{"compound": "first intermediate in the aqueous cleavage of the Ge-O bond of Ge(OH)3-OH by water", "system": "3 further explicit waters, in pure water, associative path; at this point: adduct", "method": "B3LYP-D4/C-PCM", "Ge–O distance to the leaving group [Å]": 1.799}
{"compound": "second intermediate in the aqueous cleavage of the Ge-O bond of Ge(GeH3)(OH)2-OGeH3 (a cluster model of germanium's native oxide) by HF with H3O⁺", "system": "3 further explicit waters, etchant at 1 mol/L, its parts already together, associative path; at this point: adduct", "method": "B3LYP-D4/C-PCM", "Ge–O distance to the leaving group [Å]": 1.877, "new Ge–F bond length [Å]": 1.868, "angle of the new bond relative to the bond to the leaving group [°]": 86}
{"compound": "the first transition state in the aqueous cleavage of the Ge-O bond of Ge(OH)-OGeOH (a cluster model of GeO) by acid hydrolysis with H3O⁺", "system": "3 further explicit waters, etchant at 1 mol/L, associative path; at this point: Ge-O forms", "method": "B3LYP-D4/C-PCM", "Ge–O distance to the leaving group [Å]": 1.820, "magnitude of the unstable-mode frequency [1/cm]": 44, "forming Ge–O bond distance [Å]": 3.232, "angle between the incoming and leaving groups at the reaction center [°]": 77}
{"compound": "the second transition state in the aqueous cleavage of the Ge-O bond of Ge(OH)-OGeOH (a cluster model of GeO) by HF", "system": "3 further explicit waters, etchant at 1 mol/L, associative path; at this point: 2 H transfers", "method": "B3LYP-D4/C-PCM", "Ge–O distance to the leaving group [Å]": 1.906, "magnitude of the unstable-mode frequency [1/cm]": 421}
{"compound": "the first transition state in the aqueous cleavage of the Ge-O bond of Ge(OGeH3)2(OH)-OGeH3 (a cluster model of GeO2) by H3PO4", "system": "3 further explicit waters, etchant at 1 mol/L, associative path; at this point: Ge-O forms", "method": "B3LYP-D4/C-PCM", "Ge–O distance to the leaving group [Å]": 1.799, "magnitude of the unstable-mode frequency [1/cm]": 65, "forming Ge–O bond distance [Å]": 2.426, "angle between the incoming and leaving groups at the reaction center [°]": 81}
{"compound": "the intermediate in the aqueous cleavage of the Ge-O bond of Ge(GeH3)2(OH)-OGeH3 (a cluster model of germanium's native oxide) by acid hydrolysis with H3O⁺", "system": "3 further explicit waters, etchant at 1 mol/L, associative path; at this point: adduct", "method": "B3LYP-D4/C-PCM", "Ge–O distance to the leaving group [Å]": 1.986}
{"compound": "second reaction intermediate of aqueous-phase cleavage of Ge(OGeH₃)₂(OH)-OGeH₃, a GeO₂ cluster model, at the Ge-O bond by the F⁻ anion", "system": "3 further explicit waters, etchant at 1 mol/L, associative path; at this point: adduct", "method": "B3LYP-D4/C-PCM", "Ge–O distance to the leaving group [Å]": 1.789, "new Ge–F bond length [Å]": 1.864, "angle of the new bond relative to the bond to the leaving group [°]": 91}
{"compound": "second transition state of Ge-O bond rupture in the wet etching of GeO by aqueous OH⁻ (cluster model Ge(OH)-OGeOH)", "system": "3 further explicit waters, etchant at 1 mol/L, associative path; at this point: 2 H transfers", "method": "B3LYP-D4/C-PCM", "Ge–O distance to the leaving group [Å]": 2.095, "magnitude of the unstable-mode frequency [1/cm]": 883}
{"compound": "aqueous Ge–O cleavage intermediate of Ge(OH)₃-OGe(OH)₃ (cluster model for GeO₂) with OH⁻ as the attacking species", "system": "2 further explicit waters, etchant at 1 mol/L, associative path; at this point: adduct", "method": "B3LYP-D4/C-PCM", "Ge–O distance to the leaving group [Å]": 1.920}
{"compound": "first transition state in the aqueous cleavage of the Ge-O bond of Ge(OH)3-OH by acid hydrolysis with H3O⁺", "system": "3 further explicit waters, etchant at 1 mol/L, associative path; at this point: Ge-O forms and H transfer", "method": "B3LYP-D4/C-PCM", "Ge–O distance to the leaving group [Å]": 1.875, "magnitude of the unstable-mode frequency [1/cm]": 376, "forming Ge–O bond distance [Å]": 2.176, "angle between the incoming and leaving groups at the reaction center [°]": 176}